{"compound": "Sr₂Pt₃AlGe₄", "space_group": "P-4m2", "method": "r²SCAN", "E_form [eV atom⁻¹]": -0.78}
{"compound": "Pd₃AgTe", "space_group": "P2₁/m", "method": "r²SCAN", "reflectance (λ = 450 nm) [%]": 48, "reflectance (λ = 550 nm) [%]": 55, "reflectance (λ = 633 nm) [%]": 58, "reflectance (λ = 650 nm) [%]": 58}
{"compound": "MnTi4S8", "space_group": "C2/m", "method": "r²SCAN", "stiffness matrix element C11 [GPa]": 71.1, "stiffness matrix element C12 [GPa]": 21.4, "stiffness matrix element C13 [GPa]": 20.2, "stiffness matrix element C22 [GPa]": 144, "stiffness matrix element C23 [GPa]": 28.3, "stiffness matrix element C33 [GPa]": 147}
{"compound": "KTaSe3", "space_group": "P63mc", "method": "r2SCAN+rVV10", "ρλ along the worst axis [×10⁻¹⁶ Ω m²]": 263}